Calculated properties

crystal; space group; case; theory; result
wurtzite GaN; P63mc; Mg on Ga's site next to interstitial H, charge 0, Cs symmetry; r2SCAN meta-GGA; "H–N bond length at the defect 1.026 angstrom; H···A distance (A = nearest acceptor faced by the defect H, here N) 2.255 angstrom; total spin magnetic moment 0 Bohr magnetons"
boron nitride (BN); F-43m; hydrogen in an interstitial position, charge state +1, Cs symmetry; HSE06 at r2SCAN's lattice; "H–N bond length at the defect 1.005 angstrom; H···A distance (A = nearest acceptor faced by the defect H, here N) 1.726 angstrom"
β-Si3N4; P63/m; Al on Si's site next to interstitial H, charge 0, C1 symmetry; HSE06 at r2SCAN's lattice; "H–N bond length at the defect 1.056 angstrom; H···A distance (A = nearest acceptor faced by the defect H, here N) 1.677 angstrom"
ZB gallium monoarsenide; -; nitrogen–hydrogen complex (N_As–Hᵢ), q = +1, C3v; HSE06 at r2SCAN's lattice; H-N bond distance at the defect in the 64-site cell with one k-point 1.023 angstrom
cubic scandium sesquioxide; -; nitrogen–hydrogen complex (N_O–Hᵢ), charge state 0, C1 symmetry; RPBE at r2SCAN's lattice; "H–N bond length at the defect 1.034 angstrom; H···A distance (A = nearest acceptor faced by the defect H, here O) 1.905 angstrom"
Si2N2O; Cmc21; interstitial H, charge +1, C1 symmetry; PBEsol at r2SCAN's lattice; "H–N bond length at the defect 1.049 angstrom; H···A distance (A = nearest acceptor faced by the defect H, here O) 2.433 angstrom"
ZnTe; F-43m; N on Te's site next to interstitial H, charge 0, C3v symmetry; RPBE at r2SCAN's lattice; H-N bond distance at the defect in the 64-site cell with one k-point 1.030 angstrom